Q: What does PBEsol give for Ba7Sr4Ca (P-3m1)?
A: The energy of formation is 0.01 eV per atom.

Q: What does r²SCAN+SOC give for Th2Al2C3 (Pnnm)?
A: The density of states within about 0.4 eV of the Fermi level is 0.139 states/eV per atom.

Task: estimate the r²SCAN-L result for TaW4 (I4/m) (remark: doubtful: it includes the strain energy of another functional's geometry).
Answer: energy of formation -0.07 eV per atom

Q: What does r²SCAN give for Ru2BC3 (Fmm2)?
A: The energy of formation is 0.36 eV per atom.

Task: estimate the rVV10 result for MnTe2 (manganese ditelluride) (P-3m1) (remark: doubtful).
Answer: magnetocrystalline anisotropy (positive for an easy axis) 0.815 meV/atom and magnetocrystalline anisotropy per volume (positive for an easy axis) 4.849 MJ/m³

Q: What does vdW-DF2 give for Sb_Sn in SrSnO3 (strontium tin oxide) (R-3c) (1/8 substitution)?
A: The calculated widest gap near the Fermi level is 1.059 eV and the calculated gap between filled and empty levels is 0.000 eV.
As measured, undoped SrSnO3 (Pnma) has a band gap of 4.0 eV (approximate value).

Q: What does optPBE-vdW give for the Cd3ZnSTe3 (11-20) surface (R3m) (film 8.8 angstroms in thickness)?
A: The electron affinity is 4.19 eV.

Task: estimate the HSE06 result for C_i[0] in Fe7B3 (P63mc) (Fe-rich limit, 40-atom supercell) (remark: doubtful: it includes the strain energy of another functional's geometry).
Answer: defect formation energy 1.91 eV

Task: estimate the PBEsol result for GaScAlN2P (Cm) (remark: doubtful).
Answer: hole mass (harmonic mean over directions) 0.476 m_e

Q: What does LDA give for the Pt2Si3 (10-10) surface (P63/mmc) (film 13.5 angstroms in thickness) (remark: doubtful: it includes the strain energy of another functional's geometry)?
A: The surface energy is 2.13 J/m².

Task: estimate the PBEsol result for Sc4Bi4TeSe3 (I4mm).
Answer: density of states within about 0.4 eV of the Fermi level 0.312 states/eV per atom

Q: What does r²SCAN give for Ta13W3 (Amm2)?
A: The lattice constant a is 6.536 Å, the lattice constant b is 9.259 Å and the lattice constant c is 9.299 Å.

Task: estimate the BEEF-vdW result for Cd_Hg in a sheet of HgI2 (mercury(II) iodide) (1/8 substitution).
Answer: ionization potential 6.68 eV

Task: estimate the WC result for Hf_Zr (13-fold site) in Zr5Ru (C2/m) (1/30 substitution).
Answer: density of states within about 0.4 eV of the Fermi level 1.182 states/eV per atom

Q: What does r²SCAN give for Sb_Ca in CaCu2O3 (Pmmn) (1/8 substitution)?
A: The density of states within about 0.4 eV of the Fermi level is 0.297 states/eV per atom.

Q: What does HSE06 give for the Na3NbSe4 (001) surface (I-43m) (film 7.4 angstroms in thickness)?
A: The calculated band gap is 2.55 eV.